{"formula": "Nb1 Ru4 Sc2 Si4 Ta1", "sg": "#6", "case": "under +3.38% shear between [001] and [100]", "xc": "PBEsol", "electronic density of states near the Fermi level (within about 0.4 eV) [states/eV per atom]": 0.579}